Relaxed structures from a DFT study of these cases:
- a 2-atom Zn cluster on 4H-SiC(0001), with one H on each top Si atom
- a single Zn adatom on 4H-SiC(0001), with one H on each top Si atom
- a 3-atom Zn cluster on 4H-SiC(0001), with one H on each top Si atom
- a 4-atom Zn cluster on 4H-SiC(0001), with one H on each top Si atom
- a 5-atom Zn cluster on 4H-SiC(0001), with one H on each top Si atom
- a 6-atom Zn cluster on 4H-SiC(0001), with one H on each top Si atom

They can include metastable forms and reference structures, such as a clean host or a free molecule. Learned potentials proposed many of the starting structures, and made any amorphous part.

A slab (C48H24Si48Zn3), relaxed in r2SCAN+rVV10 with the first 36 atoms held:
123
Lattice="10.6518 0 0 -5.3259 9.2248 0 0 0 29.3" pbc="T T F"
H 0 0 2
H 5.326 0 2
H 2.663 1.537 2
H 7.989 1.537 2
H 0 3.075 2
H 5.326 3.075 2
H -2.663 4.612 2
H 2.663 4.612 2
H 0 6.15 2
H 5.326 6.15 2
H -2.663 7.687 2
H 2.663 7.687 2
C 0 0 3.098
C 5.326 0 3.098
C 2.663 1.537 3.098
C 7.989 1.537 3.098
C 0 3.075 3.098
C 5.326 3.075 3.098
C -2.663 4.612 3.098
C 2.663 4.612 3.098
C 0 6.15 3.098
C 5.326 6.15 3.098
C -2.663 7.687 3.098
C 2.663 7.687 3.098
Si 3.551 0 3.729
Si 8.876 0 3.729
Si 0.888 1.537 3.729
Si 6.214 1.537 3.729
Si -1.775 3.075 3.729
Si 3.551 3.075 3.729
Si 0.888 4.612 3.729
Si 6.214 4.612 3.729
Si -1.775 6.15 3.729
Si 3.551 6.15 3.729
Si -4.438 7.687 3.729
Si 0.888 7.687 3.729
C 3.551 0 5.617
C 8.877 0 5.617
C 0.888 1.537 5.617
C 6.214 1.537 5.617
C -1.775 3.075 5.617
C 3.551 3.075 5.617
C 0.888 4.612 5.617
C 6.214 4.612 5.617
C -1.775 6.15 5.617
C 3.551 6.15 5.617
C -4.438 7.687 5.617
C 0.888 7.687 5.617
Si 0 0 6.245
Si 5.326 0 6.245
Si 2.663 1.538 6.245
Si 7.989 1.538 6.245
Si 0 3.075 6.245
Si 5.326 3.075 6.245
Si -2.663 4.613 6.245
Si 2.663 4.612 6.245
Si 0 6.15 6.245
Si 5.326 6.15 6.245
Si -2.663 7.688 6.245
Si 2.663 7.687 6.245
C 0.001 0 8.128
C 5.326 0 8.128
C 2.663 1.538 8.128
C 7.989 1.538 8.129
C 0 3.075 8.129
C 5.326 3.075 8.129
C -2.662 4.613 8.13
C 2.663 4.613 8.128
C 0.001 6.15 8.129
C 5.326 6.15 8.129
C -2.662 7.688 8.129
C 2.663 7.688 8.128
Si 1.776 0.001 8.763
Si 7.102 0 8.763
Si -0.887 1.538 8.763
Si 4.439 1.537 8.763
Si 1.776 3.075 8.763
Si 7.102 3.075 8.763
Si -0.887 4.613 8.763
Si 4.438 4.613 8.763
Si -3.55 6.151 8.763
Si 1.776 6.15 8.763
Si -0.887 7.688 8.763
Si 4.439 7.688 8.763
C 1.775 0.001 10.654
C 7.101 0 10.654
C -0.887 1.538 10.655
C 4.438 1.537 10.654
C 1.777 3.075 10.654
C 7.102 3.075 10.657
C -0.886 4.613 10.657
C 4.438 4.613 10.655
C -3.55 6.151 10.657
C 1.777 6.15 10.654
C -0.887 7.688 10.654
C 4.439 7.689 10.654
Si 0.001 0 11.273
Si 5.327 0 11.273
Si 2.663 1.538 11.273
Si 7.99 1.535 11.271
Si 0.002 3.074 11.271
Si 5.324 3.074 11.27
Si -2.662 4.613 11.266
Si 2.663 4.613 11.273
Si 0.002 6.152 11.271
Si 5.324 6.151 11.271
Si -2.662 7.69 11.271
Si 2.663 7.688 11.273
H 0.001 0 12.763
H 5.327 0.001 12.763
H 2.664 1.538 12.763
H 7.988 1.537 12.763
H 0.001 3.076 12.763
H 5.327 3.073 12.762
H -2.662 4.612 12.768
H 2.663 4.613 12.764
H 0.001 6.15 12.763
H 5.327 6.151 12.764
H -2.663 7.689 12.763
H 2.663 7.688 12.763
Zn 7.202 3.281 15.095
Zn -1.134 4.604 15.097
Zn 7.213 5.948 15.088

A slab (C48H24Si48Zn3), relaxed in r2SCAN+rVV10 with the first 36 atoms held:
123
Lattice="10.6518 0 0 -5.3259 9.2248 0 0 0 29.3" pbc="T T F"
H 0 0 2
H 5.326 0 2
H 2.663 1.537 2
H 7.989 1.537 2
H 0 3.075 2
H 5.326 3.075 2
H -2.663 4.612 2
H 2.663 4.612 2
H 0 6.15 2
H 5.326 6.15 2
H -2.663 7.687 2
H 2.663 7.687 2
C 0 0 3.098
C 5.326 0 3.098
C 2.663 1.537 3.098
C 7.989 1.537 3.098
C 0 3.075 3.098
C 5.326 3.075 3.098
C -2.663 4.612 3.098
C 2.663 4.612 3.098
C 0 6.15 3.098
C 5.326 6.15 3.098
C -2.663 7.687 3.098
C 2.663 7.687 3.098
Si 3.551 0 3.729
Si 8.876 0 3.729
Si 0.888 1.537 3.729
Si 6.214 1.537 3.729
Si -1.775 3.075 3.729
Si 3.551 3.075 3.729
Si 0.888 4.612 3.729
Si 6.214 4.612 3.729
Si -1.775 6.15 3.729
Si 3.551 6.15 3.729
Si -4.438 7.687 3.729
Si 0.888 7.687 3.729
C 3.55 0 5.617
C 8.876 0 5.617
C 0.887 1.537 5.617
C 6.213 1.537 5.617
C -1.775 3.075 5.617
C 3.551 3.075 5.617
C 0.888 4.612 5.617
C 6.214 4.612 5.617
C -1.775 6.15 5.617
C 3.551 6.15 5.617
C -4.438 7.687 5.617
C 0.888 7.687 5.617
Si 0 0 6.245
Si 5.326 -0.001 6.246
Si 2.663 1.537 6.246
Si 7.988 1.537 6.245
Si 0 3.075 6.245
Si 5.326 3.075 6.245
Si -2.663 4.612 6.246
Si 2.663 4.612 6.245
Si 0 6.149 6.246
Si 5.326 6.149 6.246
Si -2.663 7.687 6.246
Si 2.663 7.687 6.246
C -0.001 0 8.129
C 5.326 0 8.129
C 2.663 1.538 8.129
C 7.988 1.537 8.128
C 0 3.075 8.128
C 5.326 3.075 8.128
C -2.664 4.612 8.129
C 2.663 4.612 8.129
C 0 6.149 8.129
C 5.326 6.149 8.129
C -2.663 7.687 8.13
C 2.662 7.687 8.128
Si 1.775 0 8.763
Si 7.101 -0.001 8.763
Si -0.889 1.538 8.763
Si 4.438 1.538 8.764
Si 1.775 3.075 8.763
Si 7.1 3.074 8.764
Si -0.888 4.612 8.764
Si 4.437 4.612 8.764
Si -3.551 6.149 8.764
Si 1.775 6.149 8.765
Si -0.888 7.687 8.764
Si 4.437 7.686 8.764
C 1.774 0 10.656
C 7.103 -0.001 10.655
C -0.889 1.539 10.654
C 4.437 1.537 10.656
C 1.774 3.076 10.655
C 7.099 3.073 10.655
C -0.888 4.612 10.656
C 4.438 4.611 10.656
C 1.776 6.15 10.656
C 7.101 6.149 10.657
C -0.888 7.687 10.658
C 4.438 7.686 10.655
Si 5.327 0.001 11.272
Si 10.649 0.001 11.268
Si 2.662 1.54 11.271
Si 7.988 1.537 11.273
Si 0 3.075 11.274
Si 5.325 3.074 11.275
Si 2.663 4.612 11.274
Si 7.989 4.61 11.271
Si 0.001 6.148 11.274
Si 5.324 6.149 11.274
Si -2.664 7.688 11.267
Si 2.663 7.687 11.274
H 5.327 0 12.763
H 2.661 1.536 12.763
H 7.99 1.537 12.764
H -0.001 3.073 12.765
H 5.325 3.072 12.766
H 2.663 4.611 12.764
H 7.988 4.611 12.764
H -0.001 6.149 12.766
H 5.328 6.15 12.765
H -2.664 7.685 12.769
H 2.666 7.688 12.765
H -5.325 9.222 12.763
Zn -1.806 9.03 15.049
Zn -2.213 6.403 15.131
Zn -4.297 8.093 15.08

A slab (C48H24Si48Zn3), relaxed in r2SCAN+rVV10 with the first 36 atoms held:
123
Lattice="10.6518 0 0 -5.3259 9.2248 0 0 0 29.3" pbc="T T F"
H 0 0 2
H 5.326 0 2
H 2.663 1.537 2
H 7.989 1.537 2
H 0 3.075 2
H 5.326 3.075 2
H -2.663 4.612 2
H 2.663 4.612 2
H 0 6.15 2
H 5.326 6.15 2
H -2.663 7.687 2
H 2.663 7.687 2
C 0 0 3.098
C 5.326 0 3.098
C 2.663 1.537 3.098
C 7.989 1.537 3.098
C 0 3.075 3.098
C 5.326 3.075 3.098
C -2.663 4.612 3.098
C 2.663 4.612 3.098
C 0 6.15 3.098
C 5.326 6.15 3.098
C -2.663 7.687 3.098
C 2.663 7.687 3.098
Si 3.551 0 3.729
Si 8.876 0 3.729
Si 0.888 1.537 3.729
Si 6.214 1.537 3.729
Si -1.775 3.075 3.729
Si 3.551 3.075 3.729
Si 0.888 4.612 3.729
Si 6.214 4.612 3.729
Si -1.775 6.15 3.729
Si 3.551 6.15 3.729
Si -4.438 7.687 3.729
Si 0.888 7.687 3.729
C 3.551 0 5.617
C 8.877 -0.001 5.617
C 0.888 1.537 5.617
C 6.214 1.537 5.617
C -1.775 3.074 5.617
C 3.551 3.075 5.617
C 0.888 4.612 5.617
C 6.214 4.612 5.617
C -1.775 6.15 5.617
C 3.551 6.15 5.617
C -4.438 7.687 5.617
C 0.888 7.687 5.617
Si 0 0 6.246
Si 5.327 -0.001 6.245
Si 2.664 1.537 6.245
Si 7.99 1.537 6.245
Si 0 3.074 6.245
Si 5.326 3.074 6.244
Si -2.662 4.612 6.245
Si 2.663 4.612 6.245
Si 0 6.149 6.245
Si 5.326 6.15 6.245
Si -2.662 7.687 6.245
Si 2.663 7.687 6.246
C 0.001 0 8.13
C 5.327 -0.001 8.129
C 2.663 1.537 8.128
C 7.99 1.537 8.129
C 0.001 3.074 8.129
C 5.327 3.074 8.128
C -2.662 4.612 8.128
C 2.663 4.612 8.128
C 0 6.149 8.129
C 5.327 6.15 8.128
C -2.663 7.687 8.129
C 2.664 7.687 8.13
Si 1.776 -0.001 8.764
Si 7.102 -0.001 8.764
Si -0.887 1.537 8.764
Si 4.439 1.537 8.763
Si 1.777 3.074 8.763
Si 7.102 3.075 8.762
Si -0.887 4.612 8.763
Si 4.439 4.612 8.762
Si -3.55 6.149 8.763
Si 1.775 6.149 8.763
Si -0.887 7.686 8.764
Si 4.439 7.687 8.764
C 1.777 -0.001 10.656
C -0.886 1.537 10.658
C 4.438 1.536 10.655
C 1.778 3.074 10.654
C 7.101 3.075 10.656
C -0.887 4.612 10.655
C 4.438 4.613 10.653
C -3.55 6.149 10.655
C 1.775 6.148 10.655
C -0.887 7.686 10.656
C 4.439 7.686 10.656
C 1.776 9.224 10.658
Si 2.663 1.537 11.274
Si 7.989 1.538 11.266
Si 0.003 3.076 11.27
Si 5.323 3.076 11.268
Si -2.662 4.613 11.272
Si 2.663 4.612 11.273
Si 0.001 6.149 11.274
Si 5.327 6.148 11.273
Si -2.662 7.686 11.274
Si 2.664 7.684 11.272
Si -5.324 9.223 11.274
Si -0.001 9.223 11.273
H -0.001 0.003 12.765
H 2.664 1.539 12.764
H 7.991 1.539 12.769
H 0.002 3.072 12.763
H 5.326 3.078 12.761
H 2.664 4.612 12.763
H 7.988 4.608 12.764
H 0.001 6.15 12.764
H 5.33 6.142 12.763
H -2.663 7.686 12.764
H 2.663 7.686 12.764
H 0.001 9.223 12.764
Zn 7.34 0.156 15.133
Zn 9.424 1.823 15.078
Zn 6.95 2.781 15.063

A slab (C48H24Si48Zn3), relaxed in r2SCAN+rVV10 with the first 36 atoms held:
123
Lattice="10.6518 0 0 -5.3259 9.2248 0 0 0 29.3" pbc="T T F"
H 0 0 2
H 5.326 0 2
H 2.663 1.537 2
H 7.989 1.537 2
H 0 3.075 2
H 5.326 3.075 2
H -2.663 4.612 2
H 2.663 4.612 2
H 0 6.15 2
H 5.326 6.15 2
H -2.663 7.687 2
H 2.663 7.687 2
C 0 0 3.098
C 5.326 0 3.098
C 2.663 1.537 3.098
C 7.989 1.537 3.098
C 0 3.075 3.098
C 5.326 3.075 3.098
C -2.663 4.612 3.098
C 2.663 4.612 3.098
C 0 6.15 3.098
C 5.326 6.15 3.098
C -2.663 7.687 3.098
C 2.663 7.687 3.098
Si 3.551 0 3.729
Si 8.876 0 3.729
Si 0.888 1.537 3.729
Si 6.214 1.537 3.729
Si -1.775 3.075 3.729
Si 3.551 3.075 3.729
Si 0.888 4.612 3.729
Si 6.214 4.612 3.729
Si -1.775 6.15 3.729
Si 3.551 6.15 3.729
Si -4.438 7.687 3.729
Si 0.888 7.687 3.729
C 3.551 0 5.617
C 8.877 0 5.617
C 0.888 1.538 5.617
C 6.214 1.538 5.617
C -1.775 3.075 5.617
C 3.551 3.075 5.617
C 0.888 4.613 5.617
C 6.214 4.612 5.617
C -1.775 6.15 5.617
C 3.551 6.15 5.617
C -4.438 7.688 5.617
C 0.888 7.688 5.617
Si 0.001 0 6.246
Si 5.326 0 6.246
Si 2.664 1.538 6.246
Si 7.989 1.538 6.246
Si 0.001 3.075 6.246
Si 5.327 3.075 6.246
Si -2.662 4.613 6.246
Si 2.664 4.613 6.245
Si 0 6.15 6.246
Si 5.327 6.15 6.245
Si -2.662 7.688 6.246
Si 2.664 7.688 6.245
C 0.001 0.002 8.129
C 5.326 0.001 8.129
C 2.664 1.538 8.129
C 7.989 1.539 8.129
C 0.001 3.076 8.129
C 5.327 3.076 8.13
C -2.662 4.613 8.13
C 2.664 4.613 8.129
C 0.001 6.151 8.129
C 5.327 6.151 8.129
C -2.662 7.688 8.129
C 2.664 7.689 8.129
Si 1.777 0.001 8.763
Si 7.102 0.002 8.763
Si -0.887 1.539 8.763
Si 4.439 1.539 8.765
Si 1.776 3.076 8.763
Si 7.102 3.076 8.765
Si -0.887 4.614 8.765
Si 4.439 4.614 8.764
Si -3.55 6.151 8.764
Si 1.776 6.151 8.763
Si -0.887 7.688 8.765
Si 4.439 7.688 8.763
C 1.776 0.001 10.655
C 7.101 0.001 10.654
C -0.888 1.539 10.655
C 4.439 1.538 10.657
C 1.776 3.075 10.655
C 7.102 3.075 10.658
C -0.887 4.614 10.657
C 4.439 4.613 10.656
C -3.55 6.15 10.656
C 1.776 6.151 10.654
C -0.887 7.688 10.658
C 4.438 7.688 10.655
Si 0.001 0.001 11.269
Si 5.327 0 11.274
Si 2.663 1.538 11.273
Si 7.99 1.537 11.274
Si 0 3.075 11.273
Si 5.326 3.076 11.274
Si -2.663 4.613 11.274
Si 2.663 4.613 11.27
Si 0.002 6.15 11.274
Si 5.326 6.151 11.272
Si -2.663 7.688 11.273
Si 2.662 7.689 11.273
H -0.002 0.002 12.762
H 5.33 0 12.764
H 2.662 1.538 12.763
H 7.992 1.532 12.764
H 0.002 3.074 12.764
H 5.324 3.079 12.765
H -2.663 4.614 12.764
H 2.663 4.615 12.762
H 0.006 6.15 12.765
H 5.323 6.153 12.764
H -2.667 7.689 12.764
H 2.661 7.688 12.764
Zn 3.496 5.919 15.396
Zn 4.376 8.472 15.469
Zn 4.344 6.976 17.774

A slab (C48H24Si48Zn3), relaxed in PBEsol with the first 36 atoms held:
123
Lattice="10.6518 0 0 -5.3259 9.2248 0 0 0 29.3" pbc="T T F"
H 0 0 2
H 5.326 0 2
H 2.663 1.537 2
H 7.989 1.537 2
H 0 3.075 2
H 5.326 3.075 2
H -2.663 4.612 2
H 2.663 4.612 2
H 0 6.15 2
H 5.326 6.15 2
H -2.663 7.687 2
H 2.663 7.687 2
C 0 0 3.098
C 5.326 0 3.098
C 2.663 1.537 3.098
C 7.989 1.537 3.098
C 0 3.075 3.098
C 5.326 3.075 3.098
C -2.663 4.612 3.098
C 2.663 4.612 3.098
C 0 6.15 3.098
C 5.326 6.15 3.098
C -2.663 7.687 3.098
C 2.663 7.687 3.098
Si 3.551 0 3.729
Si 8.876 0 3.729
Si 0.888 1.537 3.729
Si 6.214 1.537 3.729
Si -1.775 3.075 3.729
Si 3.551 3.075 3.729
Si 0.888 4.612 3.729
Si 6.214 4.612 3.729
Si -1.775 6.15 3.729
Si 3.551 6.15 3.729
Si -4.438 7.687 3.729
Si 0.888 7.687 3.729
C 3.551 0 5.617
C 8.877 0 5.617
C 0.888 1.537 5.617
C 6.214 1.537 5.618
C -1.775 3.075 5.618
C 3.551 3.075 5.617
C 0.888 4.612 5.617
C 6.214 4.612 5.618
C -1.775 6.15 5.618
C 3.551 6.15 5.617
C -4.438 7.687 5.618
C 0.888 7.687 5.617
Si 0 0 6.247
Si 5.326 0 6.247
Si 2.663 1.537 6.247
Si 7.989 1.538 6.247
Si 0 3.075 6.247
Si 5.326 3.075 6.247
Si -2.663 4.612 6.247
Si 2.664 4.612 6.247
Si 0 6.15 6.247
Si 5.326 6.15 6.247
Si -2.663 7.687 6.247
Si 2.663 7.687 6.247
C 0 0 8.131
C 5.326 0 8.131
C 2.663 1.537 8.131
C 7.989 1.537 8.132
C 0 3.075 8.132
C 5.326 3.075 8.132
C -2.663 4.612 8.132
C 2.664 4.612 8.131
C 0 6.15 8.132
C 5.326 6.15 8.132
C -2.663 7.687 8.132
C 2.663 7.687 8.131
Si 1.775 0 8.766
Si 7.101 -0.001 8.767
Si -0.887 1.537 8.767
Si 4.438 1.537 8.767
Si 1.776 3.075 8.766
Si 7.101 3.075 8.767
Si -0.887 4.612 8.767
Si 4.438 4.612 8.767
Si -3.55 6.15 8.767
Si 1.776 6.15 8.766
Si -0.887 7.687 8.767
Si 4.438 7.688 8.767
C 1.775 0.001 10.659
C -0.887 1.537 10.66
C 4.438 1.536 10.659
C 1.777 3.075 10.659
C 7.101 3.074 10.662
C -0.887 4.612 10.661
C 4.438 4.612 10.66
C 1.777 6.15 10.659
C -3.551 6.15 10.661
C -0.887 7.687 10.66
C 4.438 7.688 10.659
C 1.775 9.224 10.659
Si 0.001 0 11.278
Si 5.326 0 11.278
Si 2.663 1.537 11.277
Si 7.989 1.535 11.277
Si 0.002 3.074 11.276
Si 5.324 3.074 11.277
Si -2.663 4.612 11.272
Si 2.663 4.612 11.278
Si 0.002 6.151 11.276
Si 5.324 6.151 11.277
Si -2.663 7.689 11.276
Si 2.663 7.687 11.277
H 5.327 0.001 12.781
H 2.663 1.537 12.78
H 7.982 1.545 12.784
H -0.002 3.086 12.784
H 5.336 3.072 12.784
H -2.664 4.613 12.796
H 2.661 4.612 12.781
H -0.002 6.139 12.784
H 5.337 6.153 12.784
H -2.671 7.679 12.784
H 2.663 7.687 12.78
H -5.325 9.224 12.781
Zn 7.214 3.284 14.968
Zn -1.126 4.606 14.975
Zn -3.427 5.947 14.967

A slab (C48H24Si48Zn3), relaxed in rev-vdW-DF2 with the first 36 atoms held:
123
Lattice="10.6518 0 0 -5.3259 9.2248 0 0 0 29.3" pbc="T T F"
H 0 0 2
H 5.326 0 2
H 2.663 1.537 2
H 7.989 1.537 2
H 0 3.075 2
H 5.326 3.075 2
H -2.663 4.612 2
H 2.663 4.612 2
H 0 6.15 2
H 5.326 6.15 2
H -2.663 7.687 2
H 2.663 7.687 2
C 0 0 3.098
C 5.326 0 3.098
C 2.663 1.537 3.098
C 7.989 1.537 3.098
C 0 3.075 3.098
C 5.326 3.075 3.098
C -2.663 4.612 3.098
C 2.663 4.612 3.098
C 0 6.15 3.098
C 5.326 6.15 3.098
C -2.663 7.687 3.098
C 2.663 7.687 3.098
Si 3.551 0 3.729
Si 8.876 0 3.729
Si 0.888 1.537 3.729
Si 6.214 1.537 3.729
Si -1.775 3.075 3.729
Si 3.551 3.075 3.729
Si 0.888 4.612 3.729
Si 6.214 4.612 3.729
Si -1.775 6.15 3.729
Si 3.551 6.15 3.729
Si -4.438 7.687 3.729
Si 0.888 7.687 3.729
C 3.551 0 5.624
C 8.877 0 5.624
C 0.888 1.537 5.624
C 6.214 1.537 5.624
C -1.775 3.075 5.624
C 3.551 3.075 5.624
C 0.888 4.612 5.624
C 6.214 4.612 5.624
C -1.775 6.15 5.624
C 3.551 6.15 5.624
C -4.438 7.687 5.624
C 0.888 7.687 5.624
Si 0 0 6.259
Si 5.326 0 6.259
Si 2.663 1.537 6.259
Si 7.989 1.537 6.26
Si 0 3.075 6.26
Si 5.326 3.075 6.26
Si -2.663 4.612 6.26
Si 2.663 4.612 6.259
Si 0 6.15 6.26
Si 5.326 6.15 6.26
Si -2.663 7.687 6.26
Si 2.663 7.687 6.259
C 0 0 8.149
C 5.326 0 8.149
C 2.663 1.537 8.149
C 7.989 1.537 8.15
C 0 3.075 8.15
C 5.326 3.075 8.149
C 2.663 4.612 8.149
C 0.001 6.15 8.149
C 5.326 6.15 8.149
C -2.663 7.687 8.149
C 2.663 7.687 8.149
C -2.663 4.612 8.15
Si 1.775 0 8.79
Si 7.101 -0.001 8.79
Si -0.887 1.537 8.79
Si 4.438 1.537 8.79
Si 1.776 3.075 8.79
Si 7.101 3.074 8.79
Si -0.887 4.612 8.79
Si 4.438 4.612 8.789
Si -3.551 6.15 8.79
Si 1.776 6.15 8.79
Si -0.887 7.687 8.789
Si 4.438 7.688 8.79
C 1.775 0 10.688
C 7.101 -0.001 10.688
C -0.887 1.537 10.688
C 4.438 1.537 10.688
C 1.776 3.075 10.689
C 7.101 3.075 10.69
C -0.887 4.612 10.69
C 4.438 4.612 10.688
C -3.55 6.15 10.69
C 1.776 6.15 10.688
C -0.887 7.688 10.687
C 4.438 7.688 10.688
Si 0 0 11.314
Si 5.326 0 11.313
Si 2.663 1.537 11.314
Si 7.99 1.536 11.312
Si 0.001 3.074 11.312
Si 5.325 3.075 11.312
Si -2.663 4.612 11.31
Si 2.664 4.612 11.313
Si 5.325 6.15 11.312
Si 0.001 6.151 11.312
Si -2.662 7.688 11.312
Si 2.663 7.687 11.314
H 0 0 12.814
H 2.663 1.537 12.814
H 7.991 1.534 12.813
H 0 3.073 12.814
H 5.323 3.075 12.813
H -2.662 4.613 12.815
H 2.666 4.612 12.814
H 5.325 6.149 12.813
H 0 6.152 12.813
H -2.66 7.688 12.813
H 2.663 7.687 12.814
H -0.001 9.223 12.813
Zn 7.16 3.109 15.395
Zn -0.952 4.615 15.384
Zn 7.131 6.064 15.381

A slab (C48H24Si48Zn3), relaxed in PBEsol with the first 36 atoms held:
123
Lattice="10.6518 0 0 -5.3259 9.2248 0 0 0 29.3" pbc="T T F"
H 0 0 2
H 5.326 0 2
H 2.663 1.537 2
H 7.989 1.537 2
H 0 3.075 2
H 5.326 3.075 2
H -2.663 4.612 2
H 2.663 4.612 2
H 0 6.15 2
H 5.326 6.15 2
H -2.663 7.687 2
H 2.663 7.687 2
C 0 0 3.098
C 5.326 0 3.098
C 2.663 1.537 3.098
C 7.989 1.537 3.098
C 0 3.075 3.098
C 5.326 3.075 3.098
C -2.663 4.612 3.098
C 2.663 4.612 3.098
C 0 6.15 3.098
C 5.326 6.15 3.098
C -2.663 7.687 3.098
C 2.663 7.687 3.098
Si 3.551 0 3.729
Si 8.876 0 3.729
Si 0.888 1.537 3.729
Si 6.214 1.537 3.729
Si -1.775 3.075 3.729
Si 3.551 3.075 3.729
Si 0.888 4.612 3.729
Si 6.214 4.612 3.729
Si -1.775 6.15 3.729
Si 3.551 6.15 3.729
Si -4.438 7.687 3.729
Si 0.888 7.687 3.729
C 3.551 0 5.617
C 8.877 0 5.617
C 0.888 1.538 5.617
C 6.214 1.538 5.617
C -1.775 3.075 5.617
C 3.551 3.075 5.617
C 0.888 4.613 5.617
C 6.214 4.612 5.618
C -1.775 6.15 5.617
C 3.551 6.15 5.617
C -4.438 7.688 5.617
C 0.888 7.688 5.617
Si 0.001 0 6.248
Si 5.326 0 6.248
Si 2.664 1.538 6.248
Si 7.989 1.538 6.248
Si 0.001 3.075 6.248
Si 5.327 3.075 6.248
Si -2.662 4.613 6.248
Si 2.664 4.613 6.248
Si 0 6.15 6.248
Si 5.327 6.15 6.248
Si -2.662 7.688 6.248
Si 2.664 7.688 6.248
C 0.001 0.002 8.132
C 5.326 0.001 8.133
C 2.664 1.538 8.132
C 7.989 1.539 8.132
C 0.001 3.076 8.132
C 5.327 3.076 8.133
C -2.662 4.613 8.133
C 2.664 4.613 8.132
C 0.001 6.151 8.133
C 5.327 6.151 8.132
C -2.662 7.688 8.133
C 2.664 7.689 8.132
Si 1.777 0.001 8.767
Si 7.102 0.002 8.768
Si -0.887 1.539 8.767
Si 4.439 1.539 8.769
Si 1.776 3.076 8.768
Si 7.102 3.076 8.769
Si -0.887 4.614 8.769
Si 4.439 4.614 8.768
Si -3.55 6.151 8.768
Si 1.776 6.151 8.767
Si -0.887 7.688 8.769
Si 4.439 7.688 8.767
C 1.776 0.001 10.66
C 7.101 0.001 10.659
C -0.888 1.539 10.66
C 4.439 1.538 10.662
C 1.776 3.075 10.66
C 7.102 3.075 10.663
C -0.887 4.614 10.662
C 4.439 4.613 10.661
C -3.55 6.15 10.662
C 1.776 6.151 10.659
C -0.887 7.688 10.663
C 4.438 7.688 10.66
Si 0.001 0.001 11.275
Si 5.327 0 11.279
Si 2.663 1.538 11.279
Si 7.99 1.537 11.28
Si 0 3.075 11.279
Si 5.326 3.076 11.28
Si -2.663 4.613 11.279
Si 2.663 4.613 11.276
Si 0.002 6.15 11.28
Si 5.326 6.151 11.277
Si -2.663 7.688 11.279
Si 2.662 7.689 11.278
H -0.002 0.002 12.781
H 5.33 0 12.783
H 2.662 1.538 12.782
H 7.992 1.532 12.783
H 0.002 3.074 12.783
H 5.324 3.079 12.784
H -2.663 4.614 12.783
H 2.663 4.615 12.781
H 0.006 6.15 12.784
H 5.323 6.153 12.783
H -2.667 7.689 12.783
H 2.661 7.688 12.783
Zn 3.496 5.919 15.415
Zn 4.376 8.472 15.488
Zn 4.344 6.976 17.793

A slab (C48H24Si48Zn3), relaxed in rev-vdW-DF2 with the first 36 atoms held:
123
Lattice="10.6518 0 0 -5.3259 9.2248 0 0 0 29.3" pbc="T T F"
H 0 0 2
H 5.326 0 2
H 2.663 1.537 2
H 7.989 1.537 2
H 0 3.075 2
H 5.326 3.075 2
H -2.663 4.612 2
H 2.663 4.612 2
H 0 6.15 2
H 5.326 6.15 2
H -2.663 7.687 2
H 2.663 7.687 2
C 0 0 3.098
C 5.326 0 3.098
C 2.663 1.537 3.098
C 7.989 1.537 3.098
C 0 3.075 3.098
C 5.326 3.075 3.098
C -2.663 4.612 3.098
C 2.663 4.612 3.098
C 0 6.15 3.098
C 5.326 6.15 3.098
C -2.663 7.687 3.098
C 2.663 7.687 3.098
Si 3.551 0 3.729
Si 8.876 0 3.729
Si 0.888 1.537 3.729
Si 6.214 1.537 3.729
Si -1.775 3.075 3.729
Si 3.551 3.075 3.729
Si 0.888 4.612 3.729
Si 6.214 4.612 3.729
Si -1.775 6.15 3.729
Si 3.551 6.15 3.729
Si -4.438 7.687 3.729
Si 0.888 7.687 3.729
C 3.551 0 5.624
C 8.877 0 5.624
C 0.888 1.538 5.624
C 6.214 1.537 5.624
C -1.775 3.075 5.624
C 3.551 3.075 5.624
C 0.888 4.612 5.624
C 6.214 4.612 5.624
C -1.775 6.15 5.624
C 3.551 6.15 5.624
C -4.438 7.687 5.624
C 0.888 7.687 5.624
Si 0 0 6.259
Si 5.326 0 6.26
Si 2.663 1.538 6.259
Si 7.989 1.538 6.259
Si 0 3.075 6.259
Si 5.326 3.075 6.26
Si -2.663 4.612 6.26
Si 2.663 4.612 6.259
Si 0 6.15 6.26
Si 5.326 6.15 6.259
Si -2.663 7.687 6.259
Si 2.663 7.687 6.26
C 0 0 8.149
C 5.326 0 8.15
C 2.663 1.538 8.149
C 7.989 1.538 8.149
C 0 3.075 8.149
C 5.326 3.075 8.15
C 2.663 4.612 8.15
C 0 6.15 8.15
C 5.326 6.15 8.149
C -2.663 7.687 8.149
C 2.663 7.688 8.15
C -2.663 4.612 8.15
Si 1.776 0 8.788
Si 7.101 0 8.789
Si -0.888 1.538 8.789
Si 4.438 1.538 8.79
Si 1.775 3.075 8.79
Si 7.101 3.075 8.79
Si -0.887 4.613 8.791
Si 4.438 4.612 8.79
Si -3.551 6.15 8.79
Si 1.775 6.15 8.789
Si -0.888 7.687 8.79
Si 4.438 7.687 8.789
C 1.776 0 10.687
C 7.101 0 10.688
C -0.888 1.538 10.688
C 4.438 1.538 10.69
C 1.775 3.074 10.688
C 7.101 3.075 10.69
C -0.887 4.613 10.69
C 4.438 4.613 10.689
C -3.551 6.15 10.689
C 1.776 6.15 10.688
C -0.888 7.687 10.69
C 4.437 7.687 10.688
Si 0.001 0 11.309
Si 5.326 0 11.313
Si 2.662 1.537 11.313
Si 7.989 1.537 11.314
Si 0 3.074 11.313
Si 5.325 3.075 11.314
Si -2.663 4.613 11.313
Si 2.662 4.612 11.311
Si 0.001 6.15 11.314
Si 5.325 6.151 11.312
Si -2.663 7.688 11.312
Si 2.662 7.688 11.313
H 0.002 0 12.81
H 5.325 0 12.813
H 2.659 1.533 12.813
H 7.99 1.536 12.814
H 0 3.072 12.813
H 5.324 3.077 12.815
H -2.664 4.614 12.814
H 2.662 4.612 12.812
H 0.004 6.15 12.815
H 5.326 6.151 12.814
H -2.666 7.689 12.813
H 2.661 7.689 12.813
Zn 3.504 5.839 15.583
Zn 4.349 8.659 15.612
Zn 4.811 6.961 18.019
